Simulation summary

SnPbZrNbO6 (space group Imm2), +3% uniaxial strain along [100], other dimensions held; DFT (PBEsol); density of states within about 0.2 eV of the Fermi energy 0.280 states/eV per atom; strain energy Es 6.642 meV/atom; axial stress under uniaxial loading (tensile positive) 5.405 GPa
LaCu4Ni intermetallic (space group Cmmm, orthorhombic), -3% biaxial strain in the (001) plane, other dimensions held; revPBE; density of states within about 0.2 eV of the Fermi energy 0.514 states/eV per atom
NiZnSe2 (space group R-3m); DFT (PBEsol); density of states within about 0.2 eV of the Fermi energy 0.585 states/eV per atom; avg. Fermi velocity vF 5.311 10⁵ m/s
IrMoO5 (iridium molybdenum oxide) (space group Amm2, orthorhombic), -2.4% biaxial strain in the (001) plane, other dimensions held; LAK; density of states within about 0.2 eV of the Fermi energy 0.222 states/eV per atom
Sr2RuO2S2 (space group Imm2, orthorhombic), +1.5% uniaxial strain along [001], other dimensions held; DFT (PBE); density of states within about 0.2 eV of the Fermi energy 0.439 states/eV per atom; strain energy Es 1.673 meV/atom; axial stress under uniaxial loading (tensile positive) 1.999 GPa
TaNbCN (space group R3m, rhombohedral), -1% biaxial strain in the (0001) plane; DFT (PBEsol); density of states within about 0.2 eV of the Fermi energy 0.305 states/eV per atom; avg. Fermi velocity vF 7.927 10⁵ m/s; strain energy Es 4.224 meV/atom; mean in-plane stress σ∥ (positive = tensile) -6.083 GPa
CoNiTe2 (cobalt nickel telluride) (space group P-3m1, trigonal), -2% uniaxial strain along [0001]; WC; density of states within about 0.2 eV of the Fermi energy 0.769 states/eV per atom; avg. Fermi velocity vF 3.442 10⁵ m/s
TaWMoS6 (tantalum tungsten molybdenum sulfide) (space group P3m1, trigonal), -1.5% biaxial strain in the (0001) plane; r2SCAN meta-GGA; density of states within about 0.2 eV of the Fermi energy 0.250 states/eV per atom
Ti2NbN3 (space group I4/mmm), -1.2% biaxial strain in the (001) plane; DFT (PBEsol); density of states within about 0.2 eV of the Fermi energy 0.407 states/eV per atom; strain energy Es 6.941 meV/atom; mean in-plane stress σ∥ (positive = tensile) -9.793 GPa
Ni2InSb (space group Pmn21), -3% uniaxial strain along [001]; DFT-LDA; density of states within about 0.2 eV of the Fermi energy 0.419 states/eV per atom; strain energy Es 2.287 meV/atom; axial stress under uniaxial loading (tensile positive) -1.233 GPa
Cs2PbHgBr6 (cesium lead mercury bromide) (space group P4/mmm, tetragonal), at 6 GPa; DFT (PBE); density of states within about 0.2 eV of the Fermi energy 0.056 states/eV per atom
LiRh2As (lithium rhodium arsenide) (space group Fm-3m, cubic); optB88-vdW; density of states within about 0.2 eV of the Fermi energy 0.616 states/eV per atom; avg. Fermi velocity vF 2.521 10⁵ m/s
FePd6Ag intermetallic (space group P4/mmm, tetragonal); DFT (PBE); density of states within about 0.2 eV of the Fermi energy 0.975 states/eV per atom; spin polarization ratio near the Fermi energy -35.47 %; largest local spin magnetic moment μ_spin 3.362 Bohr magnetons
SbNbP2Cl2 (space group P3m1, trigonal); vdW-DF-C09; density of states within about 0.2 eV of the Fermi energy 0.533 states/eV per atom
HfTa3 intermetallic (space group Cmmm, orthorhombic), +1.5% uniaxial strain along [001]; DFT (PBEsol); density of states within about 0.2 eV of the Fermi energy 1.485 states/eV per atom; strain energy Es 2.080 meV/atom; axial stress under uniaxial loading (tensile positive) 2.594 GPa
AgCu2Al3 intermetallic (space group P2/m, monoclinic); LAK; density of states within about 0.2 eV of the Fermi energy 0.288 states/eV per atom
TaSiCSn (space group Pmm2, orthorhombic); r2SCAN meta-GGA; density of states within about 0.2 eV of the Fermi energy 0.544 states/eV per atom; avg. Fermi velocity vF 3.678 10⁵ m/s
TaNbN2 (space group P-6m2); DFT (PBE); density of states within about 0.2 eV of the Fermi energy 0.194 states/eV per atom; avg. Fermi velocity vF 4.285 10⁵ m/s
Ti3NiSi4 (titanium nickel silicide) (space group Pmm2, orthorhombic), at 16 GPa; r2SCAN meta-GGA; density of states within about 0.2 eV of the Fermi energy 0.592 states/eV per atom
Cd2NF (space group P-3m1), on the lattice of Ca2NF; r2SCAN meta-GGA; density of states within about 0.2 eV of the Fermi energy 0.157 states/eV per atom; avg. Fermi velocity vF 1.940 10⁵ m/s
MgCu2-type BaPd2; DFT-LDA (remark: doubtful); density of states within about 0.2 eV of the Fermi energy 0.213 states/eV per atom
PtNi3Ge2Si2 (space group Pm, monoclinic), +1% biaxial strain in the (100) plane; DFT (PBE); density of states within about 0.2 eV of the Fermi energy 0.346 states/eV per atom; strain energy Es 1.709 meV/atom; mean in-plane stress σ∥ (positive = tensile) 2.067 GPa
Zr2CN (space group R-3m, rhombohedral), +1% biaxial strain in the (0001) plane; PW91; density of states within about 0.2 eV of the Fermi energy 0.258 states/eV per atom; avg. Fermi velocity vF 8.019 10⁵ m/s
HfGeN2 (space group P4/mmm, tetragonal); DFT (PBEsol); density of states within about 0.2 eV of the Fermi energy 0.366 states/eV per atom; avg. Fermi velocity vF 7.265 10⁵ m/s